Simulation summary

We ran HSE06 band edges on the r2SCAN+rVV10 line-up on WZ Al0.75Sc0.25N(0001) between B-terminated ZrB2(0001) plates with no voltage across them (t = 8 cation layers, ordered zigzag chains of minority cations, ZrB2 (AlB2 type) strained to film, monodomain, abrupt interfaces) (remark: this method missed its lab check) and found that its electron barrier (interface that the polarization points away from) is 2.04 eV, its electron barrier (interface that the polarization points toward) is 3.22 eV, its hole barrier (interface that the polarization points away from) is 3.18 eV and its hole barrier (interface that the polarization points toward) is 1.99 eV.
When t-BaTiO3(001) (space group P4mm) between Ir-terminated IrAl(001) electrodes in short circuit (TiO2-terminated film of 17 cation planes, IrAl electrodes (CsCl structure) coherently strained to the film, sharp interfaces, monodomain) is calculated with PBEsol with a finer k-mesh on r2SCAN+rVV10 geometries (remark: the same calculation in HSE06 missed its lab check; the electrode is strained by up to 6.2%; carriers spilled into the film in r2SCAN+rVV10, so barriers and fields reflect a pinned band edge, not the interface), the electron barrier (interface that the polarization points away from) is 0.23 eV, the electron barrier (interface that the polarization points toward) is -0.22 eV, the hole barrier (interface that the polarization points away from) is 1.58 eV and the hole barrier (interface that the polarization points toward) is 2.03 eV.